Q: What does r2SCAN give for B2CCaPd2 (I4/mmm, No. 139)?
A: The net moment is 0.00 μB/atom.